First-principles data

Task: estimate the PBEsol on rescaled r2SCAN geometries result for C trapped at a vacancy of Ti in CoTi [Pm-3m] (C next to 2 Co and 4 Ti, one Co atom moved from its own site to a site of Ti) (remark: not checked against measurements; run without spin, though r2SCAN and PBEsol would make the crystal ferromagnetic; the whole cell distorts, so it may depend much on the cell's size; the whole cell distorts around the lone vacancy, so it may depend much on the cell's size; a site further from the vacancy may bind it more; the lone vacancy reconstructs, with one Co atom moved from its own site to a site of Ti).
Answer: interstitial C–vacancy binding energy without zero-point correction (positive = attractive) 0.13 eV and trapping energy of interstitial carbon at the vacancy (positive if trapping is favourable, including r2SCAN zero-point energy) 0.13 eV

Task: estimate the DFT (r2SCAN) result for the bound C–vacancy pair, with the vacancy on the Ta site, in TaSi$_2$ [No. 180] (C next to 4 Si) (remark: not checked against measurements).
Answer: interstitial C–vacancy binding energy without zero-point correction (positive = attractive) 1.03 eV and interstitial C–vacancy binding energy including zero-point energy (positive = attractive) 1.05 eV